DFT results

[rev-vdW-DF2//r2SCAN+rVV10] clean tungsten (110) surface, reaction Hf(NO3)4 → HfN4O12* (with its ring open) at a full inhibitor layer of bis(dimethylamino)dimethylsilane (bound by SiMe2(NMe2)2 → SiC4H12N* + C2H6N*; 1.3 per nm²), cell footprint 1.48 nm² (remark: not checked against measurements): ΔE‡ relative to the separated reactants = -2.51 eV
[r2SCAN] a-InGaZnO (In:Ga:Zn = 5:1:6), Zn atom (bonded to 4 O; 3.12 Å from the defect) at an O vacancy (charge 0; the missing O was bonded to 2 In and 2 Zn; nearest metals Zn at 1.7 Å, In at 1.8 Å, In at 2.0 Å, Zn at 2.4 Å and Zn at 3.1 Å) (remark: not checked against measurements; a learned potential made the glass; with the core hole its sign may differ): Zn 1s XPS binding energy shift (initial-state approximation) referenced to the mean of all Zn sites in the defect-free film = 0.39 eV, initial-state Zn 1s core-level binding energy shift relative to the same atom in the defect-free structure = 0.02 eV
[ωB97X-D3(BJ)] transition state of the gas-phase reaction Si(CH3)2(N(CH3)2)2 + SiH3NHSiH3 → Si(CH3)2(N(CH3)2)(N(SiH3)2) + HN(CH3)2, singlet path; second reactant: a molecular model of an imide bridge; surface modeled: silicon nitride: bond-forming H···N distance = 1.03 angstrom, Mayer bond order (MBO) of the H–N bond being formed = 0.89
[r2SCAN + transition-state theory with a kT/h prefactor] Si dangling bond with two Si and one O back bonds near the Si(001)/Al2O3 interface, 0.6 Å into the Si from interface 1, the upper (001) face of Si against Al2O3, total charge 0, reaction: Si-H + H2O → Si-OH + H2 (remark: one path at one site in one model; not checked against measurements): base-10 logarithm of the zero-point-corrected forward rate in s⁻¹ at 125 °C = -2.7, base-10 logarithm of the zero-point-corrected forward rate in s⁻¹ at 400 °C = 3.9, log10 of the ZPE-corrected reverse rate constant in s⁻¹ at 125 °C = -4.2, log10 of the ZPE-corrected reverse rate constant in s⁻¹ at 400 °C = 3.0
[harmonic transition-state theory on RPBE//rev-vdW-DF2] the reaction CH3CH2CH2C* → CH3CH2CHC* + H* on Si-terminated TiSi(210) (axes b < c < a): base-10 logarithm of the forward reaction rate constant in s⁻¹ at 200 °C = 7.3, base-10 logarithm of the forward reaction rate constant in s⁻¹ at 300 °C = 8.4, base-10 logarithm of the forward reaction rate constant in s⁻¹ at 400 °C = 9.1, 300 °C reverse rate constant per site at unit coverages, log10(k/s⁻¹) = 11.1
[BEEF-vdW + harmonic transition-state theory on rescaled rev-vdW-DF2 geometries and vibrations] outward diffusion of F at the Al-terminated γ-TiAl(110) surface, indices of the four-atom cell, 1.5 F atoms/nm², from its most stable site 2.15 to 5 Å deep to that up to 2.15 Å deep (remark: not checked against measurements): log₁₀[k(200 °C)/s⁻¹] = 9.3, log₁₀[k(300 °C)/s⁻¹] = 9.9, log₁₀[k(400 °C)/s⁻¹] = 10.4
[LDA] anti-aligned bilayer SnS2 under interlayer sliding (initial stacking AbC AcB, final stacking AbC BaC), layers pressed together at 8 GPa, registry given from bottom to top, anions as capital letters (remark: the same calculation in r2SCAN+rVV10 missed its lab check): shear soliton width (Frenkel-Kontorova model) = 1.54 nm
[HSE06-D3(BJ)//r2SCAN+rVV10] clean silicon (100) surface with buckled Si-Si dimers and p(2×2) periodicity, etch step CH3F(g) → CH3 (on 1 Si) + F (on 1 Si) (CH3F breaking its C-F bond), simulation cell with a 1.18 nm² cross-section parallel to the surface (remark: not checked against measurements): reaction barrier with respect to the adsorbed reactant = 0.25 eV, saddle-point energy relative to the separated reactants = -0.15 eV, reverse barrier = 3.45 eV, effective activation energy E_a,eff (largest uphill climb from any state to a later one) = 0.25 eV
[r2SCAN+rVV10] OH-terminated amorphous HfO2 (6.7 OH nm⁻²), tetrakis(dimethylamido)hafnium adsorbed on a full inhibitor layer of pyrrole (bound by pyrrole + OH* → C4H4N* + H2O; 3.3 per nm²), less one molecule per cell,, cell footprint 1.19 nm² (remark: one patch of a glass that a learned potential made): d(H_ads–Hf_surf), shortest = 2.54 angstrom, height of the precursor Hf atom above the topmost heavy atom of the undisturbed layer = -0.7 angstrom, Bader net charge of the adsorbate = -0.02 e
[HSE06] single F-for-O substitution in an amorphous oxide with cation composition In:Ga:Zn = 1:2:1, at an O site with original bond lengths of 1.87 and 1.91 Å (Zn–O) and 1.99 Å (In–O) (remark: a learned potential made the glass; not checked against measurements; one site in one model; the ion has left its site, so it's more like an interstitial near a neutral vacancy; includes a lasting rearrangement of the glass): (1−/1+) thermodynamic transition level below the conduction band edge = -0.18 eV
[ωB97M-V//PBE0-D3(BJ)] gas-phase reaction Ti(CH3)2Cp2 → TiCp2 + C2H6 (remark: not checked against measurements; unsure, as CCSD(T) disagrees): Δ_rH(298 K) = -6.3 kJ mol⁻¹
[r2SCAN+rVV10] wurtzite GaN containing 8.33 at.% boron relative to total cations, (0001) epitaxial film, biaxial strain of +3%, alloy modelled by one Ga44B4N48 SQS, spatially uniform P reversal passing through hexagonal BN-like layers: transition-state cell volume normalized per cation site = 22.01 Å3, lattice parameter ratio c/a of the transition-state structure = 1.524, theoretical bandgap (at the transition state) = 2.29 eV
[r2SCAN+rVV10] hydroxylated α-Al2O3(0001), with 15.3 bridging OH per nm², reaction O-H* + O-Zr(C5H5)(NMe2)2* → (O)2Zr(C5H5)(NMe2)* + HNMe2 (later ligand exchange; following O-H* + ZrCp(NMe2)3 → O-Zr(C5H5)(NMe2)2* + HNMe2; the grafted Zr is bonded to one O and two OH of the surface), 1.37 nm² cell (remark: not checked against measurements): overall reaction energy, products separated = 0.27 eV, reaction energy to separated products at the most favourable site found = 0.01 eV, reaction energy to the adsorbed products, before desorption = -0.31 eV, E_des (product) = 0.57 eV
[RPBE//r2SCAN+rVV10] bixbyite In2O3(111) with 3.4 bridging OH nm⁻², after F substitution of 2.3 OH nm⁻², removal of one surface atom as InF3(g), simulation cell with a 1.78 nm² cross-section parallel to the surface (remark: not checked against measurements; an upper bound): minimum removal energy over the sites sampled, any ligands coming from the surface = 6.51 eV
[r2SCAN+rVV10] Si0.5Ge0.5(100) 2×1 with a single F bonded to each dimer atom, etch step (*Ge)(*Si)SiF2 + HF(g) → (*Si)SiF3 + *GeH (HF breaking the Si-Ge back bond; once the site has reacted with 1 F2), initial bonded neighbors of one Si at the site: F 1.59 Å, F 1.59 Å, Si 2.34 Å, Ge 2.38 Å, 1.22 nm² slab cell (remark: one random arrangement of the alloy): silicon-fluorine distance in the transition-state geometry, for the bond that forms = 1.79 angstrom, germanium-hydrogen distance in the transition-state geometry, for the bond that forms = 1.89 angstrom, interatomic F-H distance in the activated complex (bond cleaved by the reaction) = 1.10 angstrom, interatomic Si-Ge distance in the activated complex (bond cleaved by the reaction) = 2.90 angstrom, minimum possible magnitude of the TS imaginary frequency = 587 1/cm
[r2SCAN] amorphous InGaZnO4 (a-InGaZnO4), O atom (bonded to 1 In, 1 Ga and 1 Zn; to 2 In, 1 Ga and 1 Zn without the defect; 2.59 Å from the defect) at interstitial H (charge -1; as a hydroxyl; nearest metals Zn at 2.4 Å, Ga at 2.4 Å, Zn at 2.5 Å, In at 2.7 Å and In at 2.8 Å) (remark: not checked against measurements; a learned potential made the glass; metals trap two of the electrons, and in HSE06 such forms are almost never as stable as charge +1; without the cell's charged background, about 0.2 eV higher per unit of positive charge; with the core hole its sign may differ): O 1s XPS binding energy shift (initial-state approximation) referenced to the mean of all O sites in the defect-free film = -0.72 eV, initial-state O 1s core-level binding energy shift relative to the same atom in the defect-free structure = -0.29 eV